Calculated properties

* antifluorite Li2S (space group No. 225): DFT-r2SCAN elastic constant (C11) 88.2 GPa, elastic constant (C12) 19.5 GPa, elastic constant (C44) 35.9 GPa
* triclinic Rb2Sb4S7 (space group No. 2): r2SCAN+rVV10 elastic constant (C11) 26.6 GPa, elastic constant (C12) 12.6 GPa, elastic constant (C13) 15.1 GPa, elastic constant (C22) 35.6 GPa, elastic constant (C23) 13.4 GPa, elastic constant (C33) 25.9 GPa